Calculated properties

With PW6B95-D3(BJ)//ωB97X-D3(BJ), we obtain for the gas-phase protolysis W((CH3)3CN)2(N(CH3)2)2 + N2H4 → W((CH3)3CN)2(N(CH3)2)(NH2NH) + HN(CH3)2 (remark: the same calculation in ωB97M-V missed its lab check on activation energies) an activation enthalpy at 298 K (from separated reactants, singlet path) of 36.9 kJ/mol.
Calculations on the C54 TiSi₂ (101) twin boundary with interstitial carbon (1.24 solute atoms per nm², with a the shortest axis and c the longest) with PBEsol + Landauer transport (remark: the same calculation in r2SCAN missed its lab check on pure metals' clean boundaries; may not be converged) yield a specific resistance added to the clean boundary's of 0.207 fΩ m², a specific resistance of 1.18 fΩ m², a mean electron reflection probability of 43.1 % and a Landauer conductance per area of 0.3661 ×10¹⁵ S/m².